Simulation summary

* reaction CH3CH(O)CH2N(CH2)CH2* → CH3CH(O)CH2NCH2* + CH2* on Ni-terminated δ-Ni2Si(100) (axes b < a < c): optB88-vdW//rev-vdW-DF2 (remark: not checked against measurements) ΔE of reaction with adsorbates at infinite separation 0.17 eV
* triclinic ordered Hf0.5Zr0.5O2 (P-1), chromium-for-hafnium substitution (Cr_Hf), an ordered alloy: r2SCAN with HSE06 band edges (remark: this method missed its lab check on levels) zero-phonon line for electron capture in charge state 0 3.51 eV, structural relaxation energy after a defect of charge 0 captures an electron 1.09 eV, average phonon energy ⟨ħω⟩ for electron trapping at a defect of charge 0 75 meV, lower limit of the Huang-Rhys parameter for electron capture at q = 0 14.6, classical barrier for nonradiative electron capture in the 0 charge state 1.33 eV, luminescence band width at 300 K for capture of an electron by the defect with charge 0 0.71 eV
* amorphous InGaZnO4, Zn atom (bonded to 4 O; 3.23 Å from the defect) at interstitial H (charge -1; as H on metal; nearest metals In at 1.9 Å, In at 1.9 Å, Ga at 2.8 Å, Ga at 2.8 Å and Zn at 3.2 Å): r2SCAN (remark: not checked against measurements; a learned potential made the glass; usually not the lowest form at this charge; includes a lasting rearrangement of the glass; without the cell's charged background, about 0.2 eV higher per unit of positive charge; with the core hole its sign may differ) Zn 1s XPS binding energy shift (initial-state approximation) referenced to the mean of all Zn sites in the defect-free film 0.23 eV, initial-state ΔBE(Zn 1s) vs. the same atom without the defect 0.10 eV
* cubic copper (Fm-3m), substitutional Rh on the Cu site at the 1/2⟨110⟩ edge dislocation, Burgers vector 1/2⟨110⟩, line along ⟨112⟩, glide plane (111), one defect per 8.7 Å of line: RPBE on PBEsol geometries (remark: the same calculation in r2SCAN missed its lab check) E_b to the dislocation, positive if attractive 0.03 eV
* clean Si(001)-(2×1) with one Ga atom in the nearest equivalent top-layer site not bonded to the reaction site, reaction PH3(g) → PH2* + H* (dissociative adsorption) at the two atoms of one dimer (bare Si and bare Si), 2.36 nm² cell: r2SCAN+rVV10 bond distance of the new P-Si bond in the product state 2.27 Å, bond distance of the new H-Si bond in the product state 1.49 Å
* isolated system of one neutral calcium atom and one neutral manganese atom, lowest electronic state found: scalar-relativistic r2SCAN excitation energy from the lowest to the next electron configuration found at 2 Å 0.60 eV, excitation energy from the lowest to the next electron configuration found at 2.2 Å 0.35 eV, excitation energy from the lowest to the next electron configuration found at 2.4 Å 0.11 eV, excitation energy from the lowest to the next electron configuration found at 2.6 Å 0.38 eV, excitation energy from the lowest to the next electron configuration found at 2.8 Å 0.35 eV
* bare Mo(110), surface Mo atom (bonded to 10 Mo, and to S of the adsorbate; 0.1 Å above the adsorbate-free surface's top heavy atom) beside reacted MeSO3H (split into CH3OS (on Mo), O (on Mo) and OH (on Mo)), coverage 0.89 per nm²: r2SCAN ΔSCF on r2SCAN+rVV10 geometries (remark: its lab check passed, but had no case like this; other products may be lower) Mo 3d5/2 core-level binding energy relative to E_F (calibrated against one experimental peak) 227.68 eV, Mo 3d5/2 relative binding energy (substrate line set to zero) -0.22 eV, initial-state Mo 3d5/2 chemical shift referenced to the substrate signal -0.13 eV, Mo 3d5/2 core-level shift from the substrate line (final-state part only) -0.09 eV
* amorphous Si3N4 with 4.3 NH2 and 4.3 NH per nm², reaction [C4H11O3Si]* + Ru(tmm)(CO)3 → [C4H11O3Si]Ru(tmm)(CO)2* + CO (Ru(tmm)(CO)3 = tricarbonyl(trimethylenemethane)ruthenium) at a full inhibitor layer of butyltrihydroxysilane (bound by Si(nBu)(OH)3 + NH2* → SiC4H11O3* + NH3; 3.4 per nm²), 1.16 nm² cell: r2SCAN+rVV10 (remark: one patch of a glass that a learned potential made; the slab has a lower form) net Bader charge of the reacting O atom at the TS -1.46 e, net Bader charge of the reacting Ru atom at the TS 0.87 e, net Bader charge of the reacting C atom at the TS 1.06 e